Relaxed structures from a DFT study of Co substituting for Ti at the coincidence interface of C54 TiSi2(001) with Ta-terminated WC-type TaN(0001)

They can include metastable forms and reference structures, such as a clean host or a free molecule. Learned potentials proposed many of the starting structures, and made any amorphous part.

A slab (CoN57Si84Ta76Ti41, net moment 0.6 μB), relaxed in r2SCAN with the first 59 atoms held:
259
Lattice="11.873 4.1324 0 2.3153 12.3972 0 0 0 34.83" pbc="T T F"
N 11.844 4.145 13.745
N 8.96 4.377 13.738
N 6.085 4.59 13.733
N 10.556 6.762 13.746
N 7.686 6.989 13.722
N 4.837 7.207 13.717
N 1.982 7.398 13.747
N 12.201 9.172 13.735
N 6.466 9.595 13.705
N 3.54 9.807 13.711
N 9.671 14.342 13.713
N 4.454 2.196 13.775
N 1.575 2.393 13.783
N 3.201 4.788 13.755
N 9.325 9.377 13.777
N 10.945 11.767 13.788
N 8.063 11.978 13.762
N 5.159 12.203 13.761
N 12.563 14.166 13.763
Ta 7.452 3.585 15.12
Ta 4.952 8.907 15.101
Ta 4.6 3.892 15.247
Ta 1.677 4.059 15.21
Ta 11.893 5.793 15.221
Ta 8.993 6.063 15.205
Ta 6.201 6.26 15.228
Ta 3.402 6.442 15.21
Ta 10.73 8.451 15.205
Ta 7.803 8.623 15.22
Ta 2.095 9.028 15.248
Ta 12.369 10.837 15.216
Ta 6.556 11.261 15.179
Ta 3.634 11.432 15.209
Ta 11.091 13.462 15.218
Ta 8.157 13.649 15.183
Ta 2.965 1.464 15.34
Ta 9.436 11.041 15.331
Ta 12.641 15.888 15.252
Si 10.111 5.504 17.448
Si 2.297 7.098 17.423
Si 11.968 9.564 17.449
Si 7.32 9.838 17.435
Si 5.025 10.939 17.399
Si 9.688 13.972 17.405
Si 5.088 2.686 17.46
Si 5.08 5.472 17.479
Si 7.348 7.04 17.46
Si 12.4 7.008 17.458
Ti 7.539 4.386 17.619
Ti 4.884 8.118 17.614
Si 2.646 9.87 17.597
Si 12.076 15.005 17.581
Ti 2.792 4.176 17.679
Ti 9.619 8.371 17.657
Ti 11.904 12.332 17.666
Ti 2.766 12.532 17.655
Ti 7.364 12.45 17.655
Si 2.771 1.491 17.88
Si 9.625 11.016 17.877
Co 11.86 4.158 4.652
Ta 2.96 1.464 6.499
Ta 7.46 3.639 6.507
Ta 4.583 3.856 6.502
Ta 1.71 4.088 6.513
Ta 11.968 5.838 6.5
Ta 9.097 6.028 6.493
Ta 6.209 6.251 6.496
Ta 3.322 6.476 6.5
Ta 10.701 8.437 6.51
Ta 7.826 8.64 6.503
Ta 4.947 8.857 6.503
Ta 2.058 9.094 6.494
Ta 12.319 10.828 6.509
Ta 9.435 11.039 6.505
Ta 6.562 11.253 6.507
Ta 3.689 11.463 6.496
Ta 11.043 13.426 6.508
Ta 8.16 13.648 6.508
Ta 12.65 15.816 6.495
N 4.466 2.191 7.975
N 1.6 2.418 7.989
N 11.849 4.152 7.97
N 8.958 4.372 7.98
N 6.083 4.583 7.975
N 3.207 4.805 7.979
N 10.577 6.771 7.984
N 7.708 6.976 7.967
N 4.825 7.193 7.972
N 1.943 7.418 7.971
N 12.201 9.158 7.983
N 9.321 9.374 7.981
N 6.443 9.587 7.975
N 3.559 9.795 7.98
N 10.933 11.763 7.983
N 8.055 11.98 7.982
N 5.183 12.203 7.985
N 12.546 14.145 7.982
N 9.664 14.37 7.979
Ta 2.971 1.469 9.409
Ta 7.467 3.642 9.398
Ta 4.585 3.859 9.403
Ta 1.707 4.078 9.409
Ta 11.964 5.819 9.406
Ta 9.084 6.036 9.397
Ta 6.204 6.251 9.393
Ta 3.323 6.47 9.398
Ta 10.701 8.429 9.407
Ta 7.822 8.646 9.398
Ta 4.939 8.864 9.393
Ta 2.058 9.08 9.399
Ta 12.316 10.822 9.406
Ta 9.436 11.039 9.409
Ta 6.554 11.257 9.403
Ta 3.672 11.475 9.4
Ta 11.05 13.429 9.405
Ta 8.166 13.647 9.405
Ta 12.665 15.823 9.401
N 4.824 7.194 10.845
N 6.443 9.591 10.848
N 3.554 9.807 10.849
N 4.465 2.192 10.867
N 1.59 2.409 10.87
N 11.846 4.152 10.858
N 8.968 4.368 10.852
N 6.083 4.584 10.852
N 3.205 4.8 10.859
N 10.582 6.763 10.86
N 7.703 6.979 10.851
N 1.944 7.413 10.857
N 12.2 9.155 10.864
N 9.322 9.376 10.861
N 10.935 11.761 10.865
N 8.057 11.98 10.861
N 5.171 12.204 10.864
N 12.551 14.155 10.86
N 9.667 14.368 10.856
Ta 2.965 1.468 12.334
Ta 7.466 3.639 12.29
Ta 4.583 3.855 12.313
Ta 1.704 4.075 12.317
Ta 11.957 5.819 12.314
Ta 9.082 6.037 12.302
Ta 6.201 6.252 12.294
Ta 3.327 6.465 12.303
Ta 10.699 8.433 12.312
Ta 7.825 8.653 12.299
Ta 4.942 8.866 12.28
Ta 2.059 9.081 12.307
Ta 12.321 10.821 12.314
Ta 9.443 11.039 12.332
Ta 6.557 11.261 12.303
Ta 3.67 11.477 12.303
Ta 11.054 13.424 12.311
Ta 8.168 13.643 12.307
Ta 12.662 15.821 12.309
Ti 3.789 6.245 19.622
Ti 8.612 6.255 19.617
Si 8.683 3.511 19.709
Si 6.181 4.837 19.692
Si 10.968 4.836 19.717
Si 1.405 4.871 19.689
Si 10.996 7.625 19.674
Si 6.226 7.655 19.692
Si 3.726 8.989 19.704
Ti 6.157 10.38 19.697
Si 13.294 11.811 19.72
Ti 8.563 14.52 19.717
Ti 1.457 2.142 19.8
Si 3.916 3.47 19.784
Si 8.493 9.03 19.771
Ti 10.948 10.363 19.798
Si 3.855 11.778 19.79
Si 8.54 11.803 19.836
Si 6.192 13.105 19.834
Si 10.863 13.129 19.812
Ti 13.3 14.519 19.775
Si 3.802 4.868 21.847
Si 8.543 4.876 21.828
Ti 6.202 6.246 21.835
Ti 1.43 6.253 21.846
Si 3.84 7.624 21.819
Si 8.608 7.625 21.827
Si 6.13 8.973 21.843
Si 1.453 0.719 21.897
Ti 3.865 2.116 21.924
Si 1.506 3.542 21.889
Si 6.277 3.526 21.891
Ti 10.977 6.246 21.853
Si 10.906 8.954 21.88
Ti 3.787 10.366 21.876
Ti 8.541 10.376 21.915
Si 6.207 11.744 21.908
Si 10.934 11.786 21.907
Si 13.261 13.125 21.88
Si 8.505 13.151 21.942
Ti 10.911 14.55 21.895
Si 13.321 15.913 21.886
Si 4.981 6.939 23.945
Si 0.307 1.434 24.017
Si 2.615 2.788 23.994
Ti 4.998 4.16 24.028
Ti 9.756 4.184 23.992
Si 2.661 5.58 23.963
Si 7.408 5.561 23.997
Si 9.726 6.915 23.954
Ti 2.626 8.317 23.984
Ti 7.382 8.315 23.972
Ti 12.137 8.31 24.01
Si 5.034 9.715 23.965
Si 9.789 9.687 23.985
Si 2.571 11.072 24.013
Si 12.102 11.051 23.982
Ti 4.993 12.455 24.018
Si 12.128 13.843 23.983
Si 7.337 2.78 24.062
Si 7.351 11.077 24.05
Ti 9.752 12.48 24.063
Si 7.409 13.862 24.094
Si 2.652 1.473 26.118
Ti 2.634 4.188 26.088
Si 4.948 5.621 26.086
Si 9.759 5.583 26.098
Si 2.569 6.933 26.126
Si 7.301 6.938 26.116
Ti 4.999 8.339 26.084
Ti 9.754 8.283 26.095
Si 2.668 9.694 26.134
Si 7.449 9.683 26.135
Si 12.185 9.704 26.145
Si 4.998 11.045 26.115
Si 9.813 11.01 26.115
Ti 12.119 12.451 26.091
Si 12.109 15.167 26.096
Ti 7.403 4.215 26.217
Si 12.085 6.932 26.15
Ti 2.599 12.447 26.202
Ti 7.354 12.422 26.248
Si 5.102 2.792 26.368
Si 9.653 13.858 26.382
Si 8.824 3.387 28.214
Si 5.929 5.019 28.183
Si 10.777 5.008 28.242
Ti 8.457 6.183 28.216
Si 1.44 7.711 28.247
Ti 6.288 10.433 28.229
Si 8.817 11.582 28.21
Si 5.907 13.224 28.238
Ti 13.366 14.561 28.243
Ti 1.385 2.078 28.259
Si 3.71 3.573 28.334
Si 1.455 4.789 28.256
Ti 3.751 6.297 28.284
Si 10.895 7.647 28.298
Si 6.159 7.718 28.281
Si 8.595 8.9 28.298
Si 3.85 8.979 28.283
Ti 11.012 10.336 28.303
Si 3.964 11.617 28.257
Si 11.043 13.058 28.34

A slab (CoN57Si84Ta76Ti41, net moment 0.3 μB), relaxed in r2SCAN with the first 59 atoms held:
259
Lattice="11.873 4.1324 0 2.3153 12.3972 0 0 0 34.83" pbc="T T F"
N 11.844 4.145 13.745
N 8.96 4.377 13.738
N 6.085 4.59 13.733
N 10.556 6.762 13.746
N 7.686 6.989 13.722
N 4.837 7.207 13.717
N 1.982 7.398 13.747
N 12.201 9.172 13.735
N 6.466 9.595 13.705
N 3.54 9.807 13.711
N 9.671 14.342 13.713
N 4.454 2.196 13.775
N 1.575 2.393 13.783
N 3.201 4.788 13.755
N 9.325 9.377 13.777
N 10.945 11.767 13.788
N 8.063 11.978 13.762
N 5.159 12.203 13.761
N 12.563 14.166 13.763
Ta 7.452 3.585 15.12
Ta 4.952 8.907 15.101
Ta 4.6 3.892 15.247
Ta 1.677 4.059 15.21
Ta 11.893 5.793 15.221
Ta 8.993 6.063 15.205
Ta 6.201 6.26 15.228
Ta 3.402 6.442 15.21
Ta 10.73 8.451 15.205
Ta 7.803 8.623 15.22
Ta 2.095 9.028 15.248
Ta 12.369 10.837 15.216
Ta 6.556 11.261 15.179
Ta 3.634 11.432 15.209
Ta 11.091 13.462 15.218
Ta 8.157 13.649 15.183
Ta 2.965 1.464 15.34
Ta 9.436 11.041 15.331
Ta 12.641 15.888 15.252
Si 10.111 5.504 17.448
Si 2.297 7.098 17.423
Si 11.968 9.564 17.449
Si 7.32 9.838 17.435
Si 5.025 10.939 17.399
Si 9.688 13.972 17.405
Si 5.088 2.686 17.46
Si 5.08 5.472 17.479
Si 7.348 7.04 17.46
Si 12.4 7.008 17.458
Ti 7.539 4.386 17.619
Ti 4.884 8.118 17.614
Si 2.646 9.87 17.597
Si 12.076 15.005 17.581
Ti 2.792 4.176 17.679
Ti 9.619 8.371 17.657
Ti 11.904 12.332 17.666
Ti 2.766 12.532 17.655
Ti 7.364 12.45 17.655
Si 2.771 1.491 17.88
Si 9.625 11.016 17.877
Co 5.954 2.914 4.629
Ta 2.962 1.464 6.496
Ta 7.492 3.653 6.502
Ta 4.566 3.875 6.507
Ta 1.705 4.08 6.511
Ta 11.965 5.817 6.51
Ta 9.089 6.036 6.505
Ta 6.206 6.265 6.487
Ta 3.32 6.471 6.506
Ta 10.701 8.429 6.5
Ta 7.82 8.649 6.504
Ta 4.94 8.866 6.497
Ta 2.059 9.079 6.501
Ta 12.318 10.82 6.509
Ta 9.434 11.037 6.51
Ta 6.555 11.255 6.507
Ta 3.672 11.475 6.503
Ta 11.061 13.423 6.494
Ta 8.167 13.622 6.507
Ta 12.668 15.825 6.507
N 4.465 2.19 7.975
N 1.588 2.409 7.981
N 11.849 4.151 7.981
N 8.985 4.376 7.984
N 6.087 4.591 7.969
N 3.191 4.812 7.988
N 10.584 6.763 7.979
N 7.704 6.983 7.971
N 4.823 7.198 7.969
N 1.942 7.414 7.98
N 12.199 9.152 7.982
N 9.322 9.373 7.979
N 6.438 9.59 7.976
N 3.556 9.807 7.973
N 10.937 11.761 7.979
N 8.054 11.963 7.989
N 5.169 12.2 7.976
N 12.551 14.153 7.975
N 9.674 14.368 7.972
Ta 2.972 1.469 9.408
Ta 7.469 3.642 9.396
Ta 4.585 3.859 9.403
Ta 1.705 4.077 9.41
Ta 11.965 5.819 9.408
Ta 9.085 6.037 9.4
Ta 6.204 6.252 9.392
Ta 3.322 6.471 9.402
Ta 10.7 8.429 9.405
Ta 7.821 8.647 9.399
Ta 4.939 8.864 9.392
Ta 2.058 9.08 9.4
Ta 12.316 10.82 9.407
Ta 9.437 11.037 9.411
Ta 6.553 11.257 9.403
Ta 3.672 11.475 9.402
Ta 11.05 13.43 9.402
Ta 8.168 13.646 9.403
Ta 12.666 15.822 9.404
N 6.085 4.584 10.85
N 4.824 7.195 10.845
N 6.442 9.592 10.847
N 3.554 9.808 10.849
N 4.466 2.191 10.864
N 1.59 2.408 10.869
N 11.846 4.152 10.86
N 8.969 4.368 10.852
N 3.205 4.799 10.86
N 10.582 6.763 10.859
N 7.702 6.98 10.851
N 1.944 7.413 10.858
N 12.2 9.154 10.862
N 9.322 9.376 10.861
N 10.935 11.762 10.864
N 8.057 11.98 10.861
N 5.17 12.204 10.863
N 12.551 14.155 10.859
N 9.668 14.368 10.852
Ta 2.965 1.468 12.334
Ta 7.467 3.639 12.29
Ta 4.583 3.855 12.312
Ta 1.704 4.075 12.317
Ta 11.957 5.819 12.316
Ta 9.081 6.037 12.303
Ta 6.201 6.252 12.293
Ta 3.327 6.465 12.304
Ta 10.699 8.433 12.312
Ta 7.825 8.654 12.299
Ta 4.942 8.866 12.28
Ta 2.059 9.081 12.308
Ta 12.321 10.821 12.314
Ta 9.442 11.039 12.332
Ta 6.557 11.261 12.303
Ta 3.67 11.477 12.304
Ta 11.054 13.424 12.311
Ta 8.168 13.643 12.306
Ta 12.662 15.82 12.311
Ti 3.789 6.245 19.621
Ti 8.611 6.254 19.616
Si 8.683 3.511 19.709
Si 6.18 4.837 19.692
Si 10.968 4.836 19.717
Si 1.405 4.871 19.689
Si 10.996 7.624 19.674
Si 6.226 7.655 19.692
Si 3.727 8.988 19.704
Ti 6.157 10.38 19.697
Si 13.294 11.81 19.72
Ti 8.562 14.519 19.717
Ti 1.457 2.142 19.799
Si 3.916 3.47 19.784
Si 8.493 9.03 19.771
Ti 10.948 10.362 19.798
Si 3.855 11.778 19.79
Si 8.539 11.803 19.836
Si 6.192 13.105 19.834
Si 10.863 13.128 19.812
Ti 13.3 14.519 19.774
Si 3.801 4.868 21.847
Si 8.543 4.876 21.828
Ti 6.202 6.246 21.835
Ti 1.429 6.253 21.846
Si 3.84 7.624 21.819
Si 8.607 7.625 21.827
Si 6.13 8.973 21.843
Si 1.453 0.719 21.897
Ti 3.865 2.115 21.924
Si 1.506 3.542 21.889
Si 6.277 3.525 21.891
Ti 10.977 6.246 21.853
Si 10.906 8.953 21.88
Ti 3.787 10.366 21.876
Ti 8.541 10.376 21.914
Si 6.207 11.744 21.908
Si 10.934 11.786 21.907
Si 13.261 13.125 21.88
Si 8.505 13.151 21.942
Ti 10.911 14.55 21.895
Si 13.321 15.913 21.886
Si 4.981 6.939 23.945
Si 0.307 1.434 24.016
Si 2.615 2.788 23.994
Ti 4.998 4.16 24.028
Ti 9.756 4.183 23.992
Si 2.66 5.58 23.963
Si 7.408 5.561 23.997
Si 9.726 6.915 23.954
Ti 2.626 8.317 23.984
Ti 7.382 8.314 23.972
Ti 12.137 8.309 24.009
Si 5.034 9.714 23.965
Si 9.788 9.687 23.985
Si 2.571 11.071 24.013
Si 7.351 11.077 24.05
Si 12.102 11.05 23.982
Ti 4.993 12.454 24.018
Si 12.128 13.843 23.983
Si 7.337 2.78 24.062
Ti 9.752 12.48 24.063
Si 7.409 13.862 24.094
Si 2.652 1.472 26.118
Ti 2.634 4.188 26.088
Si 4.948 5.621 26.087
Si 9.759 5.582 26.098
Si 2.569 6.933 26.126
Si 7.301 6.938 26.116
Ti 4.999 8.338 26.083
Ti 9.754 8.283 26.095
Si 2.668 9.693 26.133
Si 7.448 9.682 26.135
Si 12.185 9.703 26.145
Si 4.997 11.045 26.114
Si 9.813 11.009 26.115
Ti 12.119 12.45 26.091
Si 12.109 15.167 26.096
Ti 7.402 4.215 26.218
Si 12.085 6.932 26.15
Ti 2.599 12.447 26.202
Ti 7.353 12.422 26.247
Si 5.102 2.792 26.368
Si 9.653 13.858 26.382
Si 8.825 3.387 28.214
Si 5.93 5.02 28.183
Si 10.777 5.007 28.242
Ti 8.457 6.184 28.216
Si 1.44 7.711 28.247
Ti 6.287 10.434 28.229
Si 8.817 11.582 28.21
Si 5.908 13.225 28.238
Ti 13.366 14.561 28.243
Ti 1.385 2.078 28.259
Si 3.71 3.574 28.334
Si 1.455 4.789 28.256
Ti 3.751 6.296 28.284
Si 10.897 7.646 28.297
Si 6.159 7.718 28.281
Si 8.594 8.901 28.297
Si 3.85 8.979 28.283
Ti 11.012 10.336 28.303
Si 3.965 11.617 28.257
Si 11.043 13.058 28.34

A slab (CoN57Si84Ta76Ti41, net moment 1.1 μB), relaxed in r2SCAN with the first 59 atoms held:
259
Lattice="11.873 4.1324 0 2.3153 12.3972 0 0 0 34.83" pbc="T T F"
N 11.844 4.145 13.745
N 8.96 4.377 13.738
N 6.085 4.59 13.733
N 10.556 6.762 13.746
N 7.686 6.989 13.722
N 4.837 7.207 13.717
N 1.982 7.398 13.747
N 12.201 9.172 13.735
N 6.466 9.595 13.705
N 3.54 9.807 13.711
N 9.671 14.342 13.713
N 4.454 2.196 13.775
N 1.575 2.393 13.783
N 3.201 4.788 13.755
N 9.325 9.377 13.777
N 10.945 11.767 13.788
N 8.063 11.978 13.762
N 5.159 12.203 13.761
N 12.563 14.166 13.763
Ta 7.452 3.585 15.12
Ta 4.952 8.907 15.101
Ta 4.6 3.892 15.247
Ta 1.677 4.059 15.21
Ta 11.893 5.793 15.221
Ta 8.993 6.063 15.205
Ta 6.201 6.26 15.228
Ta 3.402 6.442 15.21
Ta 10.73 8.451 15.205
Ta 7.803 8.623 15.22
Ta 2.095 9.028 15.248
Ta 12.369 10.837 15.216
Ta 6.556 11.261 15.179
Ta 3.634 11.432 15.209
Ta 11.091 13.462 15.218
Ta 8.157 13.649 15.183
Ta 2.965 1.464 15.34
Ta 9.436 11.041 15.331
Ta 12.641 15.888 15.252
Si 10.111 5.504 17.448
Si 2.297 7.098 17.423
Si 11.968 9.564 17.449
Si 7.32 9.838 17.435
Si 5.025 10.939 17.399
Si 9.688 13.972 17.405
Si 5.088 2.686 17.46
Si 5.08 5.472 17.479
Si 7.348 7.04 17.46
Si 12.4 7.008 17.458
Ti 7.539 4.386 17.619
Ti 4.884 8.118 17.614
Si 2.646 9.87 17.597
Si 12.076 15.005 17.581
Ti 2.792 4.176 17.679
Ti 9.619 8.371 17.657
Ti 11.904 12.332 17.666
Ti 2.766 12.532 17.655
Ti 7.364 12.45 17.655
Si 2.771 1.491 17.88
Si 9.625 11.016 17.877
Ta 2.973 1.469 6.51
Ta 7.47 3.642 6.503
Ta 4.588 3.86 6.506
Ta 1.707 4.078 6.509
Ta 11.966 5.819 6.509
Ta 9.086 6.036 6.503
Ta 6.204 6.253 6.5
Ta 3.323 6.47 6.504
Ta 10.701 8.429 6.508
Ta 7.821 8.647 6.503
Ta 4.939 8.864 6.5
Ta 2.058 9.081 6.504
Ta 12.316 10.82 6.508
Ta 9.436 11.039 6.509
Ta 6.555 11.258 6.505
Ta 3.674 11.475 6.505
Ta 11.05 13.43 6.507
Ta 8.169 13.648 6.508
Ta 12.666 15.823 6.505
N 4.471 2.192 7.983
N 1.591 2.411 7.985
N 11.849 4.152 7.981
N 8.969 4.368 7.977
N 6.086 4.585 7.976
N 3.206 4.802 7.981
N 10.585 6.762 7.981
N 7.704 6.979 7.975
N 4.822 7.195 7.973
N 1.941 7.413 7.979
N 12.2 9.153 7.983
N 9.321 9.373 7.98
N 6.439 9.59 7.975
N 3.556 9.807 7.976
N 10.935 11.763 7.983
N 8.055 11.981 7.981
N 5.172 12.2 7.981
N 12.549 14.155 7.979
N 9.668 14.371 7.98
Ta 2.971 1.469 9.411
Ta 7.468 3.642 9.397
Ta 4.586 3.858 9.404
Ta 1.707 4.077 9.408
Ta 11.964 5.819 9.407
Ta 9.084 6.036 9.399
Ta 6.204 6.253 9.394
Ta 3.322 6.469 9.399
Ta 10.7 8.429 9.405
Ta 7.821 8.647 9.398
Ta 4.939 8.864 9.391
Ta 2.058 9.08 9.4
Ta 12.316 10.82 9.406
Ta 9.436 11.039 9.409
Ta 6.554 11.258 9.401
Ta 3.672 11.475 9.401
Ta 11.05 13.429 9.404
Ta 8.168 13.647 9.404
Ta 12.665 15.823 9.402
N 4.823 7.195 10.845
N 6.442 9.592 10.846
N 3.554 9.808 10.849
N 4.466 2.191 10.867
N 1.59 2.408 10.869
N 11.846 4.152 10.86
N 8.968 4.368 10.852
N 6.084 4.584 10.852
N 3.205 4.799 10.859
N 10.582 6.762 10.859
N 7.703 6.98 10.851
N 1.944 7.412 10.858
N 12.2 9.154 10.862
N 9.322 9.376 10.861
N 10.935 11.761 10.864
N 8.057 11.98 10.861
N 5.171 12.204 10.863
N 12.551 14.155 10.859
N 9.668 14.368 10.854
Ta 2.965 1.468 12.334
Ta 7.467 3.639 12.29
Ta 4.583 3.855 12.313
Ta 1.704 4.075 12.317
Ta 11.957 5.819 12.316
Ta 9.082 6.037 12.303
Ta 6.201 6.252 12.294
Ta 3.327 6.465 12.303
Ta 10.699 8.433 12.312
Ta 7.825 8.654 12.299
Ta 4.942 8.866 12.28
Ta 2.059 9.081 12.307
Ta 12.321 10.821 12.314
Ta 9.443 11.039 12.332
Ta 6.557 11.261 12.303
Ta 3.67 11.477 12.304
Ta 11.054 13.424 12.311
Ta 8.168 13.643 12.307
Ta 12.662 15.821 12.311
Ti 3.791 6.243 19.623
Ti 8.616 6.262 19.619
Si 8.684 3.517 19.702
Si 10.974 4.844 19.715
Si 1.401 4.87 19.699
Si 6.184 4.851 19.693
Si 11.003 7.63 19.681
Si 6.23 7.653 19.7
Si 3.722 8.981 19.703
Ti 6.152 10.376 19.702
Si 13.29 11.794 19.72
Ti 8.565 14.521 19.715
Ti 1.462 2.146 19.805
Si 3.918 3.479 19.786
Si 8.486 9.025 19.778
Ti 10.941 10.353 19.801
Si 3.852 11.779 19.789
Si 8.529 11.79 19.834
Si 6.192 13.106 19.836
Si 10.864 13.119 19.802
Ti 13.298 14.517 19.763
Si 8.539 4.885 21.827
Si 3.859 7.617 21.831
Si 1.456 0.722 21.893
Ti 3.846 2.13 21.924
Si 1.505 3.546 21.91
Si 6.263 3.533 21.869
Si 3.784 4.876 21.858
Ti 1.439 6.248 21.865
Ti 6.198 6.248 21.853
Ti 10.96 6.256 21.858
Si 8.613 7.63 21.854
Si 6.133 8.967 21.863
Si 10.894 8.955 21.908
Ti 3.803 10.354 21.87
Ti 8.551 10.368 21.923
Si 6.2 11.741 21.907
Si 10.941 11.774 21.895
Si 13.275 13.121 21.854
Si 8.512 13.153 21.911
Ti 10.91 14.547 21.873
Si 13.312 15.91 21.855
Si 2.573 11.078 23.945
Si 12.139 13.819 23.947
Si 0.311 1.466 23.972
Si 7.37 2.807 24.024
Ti 5.019 4.195 24.007
Ti 9.786 4.207 23.958
Si 2.673 5.573 24.027
Si 7.43 5.566 23.998
Si 4.966 6.934 23.999
Si 9.722 6.927 24.023
Ti 2.612 8.293 23.959
Ti 7.377 8.305 24.003
Ti 12.136 8.316 24.038
Si 5.025 9.692 24.021
Si 7.328 11.049 24.015
Si 12.086 11.035 23.977
Ti 9.732 12.443 24.021
Ti 4.979 12.454 24.019
Si 7.385 13.847 24.016
Si 2.612 2.809 24.062
Si 9.787 9.692 24.061
Si 2.66 9.726 26.03
Si 12.05 15.174 26.032
Si 5.054 2.792 26.147
Si 9.848 5.521 26.141
Si 5.014 5.583 26.142
Si 7.385 6.916 26.14
Si 12.165 6.898 26.144
Si 2.553 6.982 26.143
Si 7.345 9.709 26.144
Si 12.099 9.731 26.145
Ti 7.354 12.447 26.124
Ti 12.08 12.44 26.063
Ti 2.633 12.459 26.061
Si 2.726 1.425 26.184
Ti 2.648 4.197 26.248
Ti 7.429 4.191 26.216
Ti 4.967 8.311 26.215
Ti 9.75 8.302 26.248
Si 4.91 11.069 26.158
Si 9.667 11.076 26.186
Si 9.801 13.826 26.16
Co 13.294 14.52 27.773
Ti 8.648 6.147 28.232
Ti 3.753 6.357 28.234
Ti 1.457 1.971 28.288
Si 4.021 3.319 28.29
Si 8.867 3.386 28.273
Si 10.994 4.574 28.334
Si 1.253 5.006 28.272
Si 5.997 4.963 28.287
Si 6.399 7.531 28.286
Si 11.166 7.541 28.271
Si 3.528 9.121 28.269
Si 8.373 9.17 28.287
Ti 6.042 10.369 28.27
Ti 10.934 10.534 28.286
Si 3.54 11.601 28.326
Si 13.277 12.057 28.338
Si 11.182 13.303 28.334
Ti 8.67 14.517 28.271
Si 8.436 11.808 28.356
Si 6.261 13.081 28.353
